First-principles data

HSE12 run on HgMg2Zr2 (I4/mmm, no. 139) finished: K0 = 71 GPa
MACE-MPA-0 (machine-learned potential) run on AlCu6Zr (P4/mmm, no. 123) finished: K0 = 130 GPa
PBEsol run on AuV5 (Cmmm, no. 65) finished: K0 = 203 GPa
MACE-MPA-0 (machine-learned potential) run on LaIr2Ga2 (I4/mmm) finished: K0 = 106 GPa
PBEsol run on Hg3Ni2Zr (P6/mmm, no. 191) finished: K0 = 130 GPa
PET-OMAD-S (machine-learned potential) run on CdAs2 (I4122) finished: K0 = 41 GPa
HSE06+D3(BJ) run on S5TeZr3 (P3m1, no. 156) finished: K0 = 43 GPa
PBEsol run on ordered Mg0.5Zn0.5Se0.5Te0.5 (Cc, no. 9) finished: K0 = 48 GPa
MACE-MPA-0 (machine-learned potential) run on AsBi5Nb5Ta (Imm2, no. 44) finished: K0 = 122 GPa
PET-OMat-S (machine-learned potential) run on ordered Na2AgP0.5Sb0.5 (Amm2, no. 38) finished: K0 = 26 GPa
PET-OMAD-S (machine-learned potential) run on Mo2V5 (I4/mmm, no. 139) finished: K0 = 191 GPa
MACE-MPA-0 (machine-learned potential) run on ordered In0.2Al0.8N (I-4m2, no. 119) finished: K0 = 188 GPa
PBEsol run on C2CaNi (Amm2, no. 38) finished: K0 = 122 GPa
MACE-MPA-0 (machine-learned potential) run on Ti2Si3C5 (P3m1) finished: K0 = 180 GPa
SevenNet-l3i5 (machine-learned potential) run on Co4GaMoRh2 (P4/mmm, no. 123) finished: K0 = 154 GPa
PBEsol run on ZnSc2O4 (Fd-3m) finished: K0 = 162 GPa
MACE-MPA-0 (machine-learned potential) run on IrMoNiW (Fmmm, no. 69) finished: K0 = 293 GPa
SevenNet-l3i5 (machine-learned potential) run on ordered MgSiP0.5Sb0.5As (C2, no. 5) finished: K0 = 56 GPa
PBEsol run on PdPt5Sn2 (I4/mmm) finished: K0 = 223 GPa
PBEsol run on CuGa4Ir (P4/mmm, no. 123) finished: K0 = 114 GPa
PBEsol run on Pt4Sb4Sc3Y (P-43m, no. 215) finished: K0 = 121 GPa
MACE-MPA-0 (machine-learned potential) run on SnZrSiGeO7 (P1) finished: K0 = 98 GPa
Stillinger-Weber (force field) run on ordered Hg0.25Zn0.75Se0.5Te0.5 (R3m, no. 160) finished: K0 = 66 GPa
HSE06 run on AlAs3BIn (P3m1, no. 156) finished: K0 = 76 GPa
MACE-MPA-0 (machine-learned potential) run on As3Sc4Se (Cmmm, no. 65) finished: K0 = 79 GPa
PET-OMAD-S (machine-learned potential) run on PbB2Se2S2 (C2) finished: K0 = 47 GPa
PET-OMat-S (machine-learned potential) run on AgSSeY (Cmm2, no. 35) finished: K0 = 58 GPa
PBEsol run on Al2BaS4 (I422, no. 97) finished: K0 = 37 GPa
r²SCAN run on ordered Sr5Mg0.5Cd0.5 (I4/mmm, no. 139) finished: K0 = 14 GPa
MACE-MPA-0 (machine-learned potential) run on Cs2RuBrCl5 (I4mm) finished: K0 = 8 GPa
PBEsol run on CuRu2W (Cmcm, no. 63) finished: K0 = 298 GPa
r²SCAN run on C2TaV (Pmmn, no. 59) finished: K0 = 315 GPa